Within r2SCAN meta-GGA, Co$_{3}$Al$_{2}$O$_{8}$ [#166] is found to have a shear modulus of 95 GPa and a Young's modulus of 248 GPa.
Within r²SCAN+U+rVV10, Ca$_{2}$Mo$_{3}$O$_{8}$ [#2] is found to have a shear modulus of 48 GPa and a Young's modulus of 129 GPa.
Co$_{2}$GaN$_{3}$ [#44] was studied in r2SCAN meta-GGA, where its shear modulus equals 57 GPa and its Young's modulus equals 153 GPa.
Within r2SCAN meta-GGA, Ti$_{3}$Te$_{2}$O$_{12}$ [#149] is found to have a shear modulus of 67 GPa and a Young's modulus of 172 GPa.
Within r2SCAN meta-GGA, La4Pd6O19 [I23] is found to have a shear modulus of 69 GPa and a Young's modulus of 177 GPa.
Within r²SCAN+U+rVV10, columbite-type nickel niobate is found to have a shear modulus of 78 GPa and a Young's modulus of 202 GPa.
LaLuO3 [Pnma] was studied in r2SCAN meta-GGA, where its shear modulus equals 75 GPa and its Young's modulus equals 193 GPa.
Within r²SCAN+rVV10, CaLa7Si8Te24 [R3] is found to have a shear modulus of 9 GPa and a Young's modulus of 24 GPa.
Within r2SCAN meta-GGA, Pt$_{2}$CuAl [#123] is found to have a shear modulus of 82 GPa and a Young's modulus of 217 GPa.
Rb2PdSi5S12 [P4/n] was studied in r2SCAN meta-GGA, where its shear modulus equals 8 GPa and its Young's modulus equals 21 GPa.
Within r2SCAN meta-GGA, AcSnGe [#65] is found to have a shear modulus of 32 GPa and a Young's modulus of 80 GPa.
Within r²SCAN+rVV10, Mg$_{3}$CTe [#221] is found to have a shear modulus of 60 GPa and a Young's modulus of 142 GPa.
Within r2SCAN meta-GGA, Mn$_{3}$ScN$_{4}$ [#139] is found to have a shear modulus of 135 GPa and a Young's modulus of 330 GPa.
Within r2SCAN meta-GGA, Li$_{3}$Mg$_{22}$TiGe$_{13}$ [#146] is found to have a shear modulus of 41 GPa and a Young's modulus of 97 GPa.
Sc$_{2}$ON [#141] was studied in DFT (PBEsol), where its shear modulus equals 149 GPa and its Young's modulus equals 360 GPa.
Within r²SCAN+rVV10, CdZn$_{4}$Se$_{5}$ [#82] is found to have a shear modulus of 26 GPa and a Young's modulus of 68 GPa.
Within r2SCAN meta-GGA, Ni5Pt3O12 [P1] is found to have a shear modulus of 92 GPa and a Young's modulus of 243 GPa.
Within DFT (PBEsol), Z phase (CrNbN) is found to have a shear modulus of 175 GPa and a Young's modulus of 441 GPa.
Within DFT (PBEsol), Lu$_{7}$ScHf$_{6}$N$_{14}$ [#148] is found to have a shear modulus of 177 GPa and a Young's modulus of 423 GPa.
Within r²SCAN+rVV10, Ti2Sn3TaSe3S3 [P63] is found to have a shear modulus of 23 GPa and a Young's modulus of 61 GPa.
ZrTaSi$_{2}$PS [#129] was studied in r2SCAN meta-GGA, where its shear modulus equals 106 GPa and its Young's modulus equals 259 GPa.
Cu$_{2}$HgSiSe$_{3}$S [#8] was studied in r2SCAN meta-GGA, where its shear modulus equals 27 GPa and its Young's modulus equals 71 GPa.
Within r2SCAN meta-GGA, Sc2Ni21B6 [Fm-3m] is found to have a shear modulus of 94 GPa and a Young's modulus of 249 GPa.
Within r2SCAN meta-GGA, Ba$_{12}$Br$_{5}$F$_{19}$ [#189] is found to have a shear modulus of 22 GPa and a Young's modulus of 57 GPa.
Sc$_{4}$V$_{6}$C$_{9}$ [#8] was studied in r2SCAN meta-GGA, where its shear modulus equals 155 GPa and its Young's modulus equals 374 GPa.
BaLa$_{4}$Al$_{3}$Si$_{7}$ [#187] was studied in r2SCAN meta-GGA, where its shear modulus equals 43 GPa and its Young's modulus equals 108 GPa.
Mg5InAl9Te20 [I-4] was studied in r²SCAN+rVV10, where its shear modulus equals 17 GPa and its Young's modulus equals 43 GPa.
Within r2SCAN meta-GGA, MgCoGe [#129] is found to have a shear modulus of 57 GPa and a Young's modulus of 141 GPa.
Cs$_{2}$NaAcH$_{6}$ [#225] was studied in r2SCAN meta-GGA, where its shear modulus equals 10 GPa and its Young's modulus equals 25 GPa.
MnP-type palladium monogermanide [#62] was studied in r2SCAN meta-GGA, where its shear modulus equals 52 GPa and its Young's modulus equals 138 GPa.
Within r2SCAN meta-GGA, Ni$_{3}$Pd [#51] is found to have a shear modulus of 83 GPa and a Young's modulus of 218 GPa.
Experiment gives HfNiSn (F-43m) a shear modulus of 65.9 GPa (half-Heusler, isotropic polycrystal, printed as c44, RUS) and a Young's modulus of 161.1 GPa (half-Heusler, polycrystal, RUS). Within r²SCAN+rVV10, hafnium nickel tin half-Heusler is found to have a shear modulus of 89 GPa and a Young's modulus of 220 GPa.